DFT results

GGA-PBEsol run on CrPd4 intermetallic (No. 87) (remark: not the ground state) finished: polycrystalline shear wave velocity = 2.377 km/s, Debye temperature ΘD from the average sound velocity = 327.9 K
r²SCAN run on AlTaNbW5 intermetallic (No. 6) finished: polycrystalline shear wave velocity = 2.587 km/s, Debye temperature ΘD from the average sound velocity = 340.5 K